Calculated properties

hexagonal CW (P-6m2, No. 187), B diffusing interstitially, along the migration path, B displaces a host C atom and occupies its site / RPBE on rescaled r2SCAN geometries (remark: not checked against measurements; a lower path may have been missed) / E_m (3D diffusion, without ZPE) 5.21 eV / activation energy for three-dimensional migration including r2SCAN zero-point energy 5.19 eV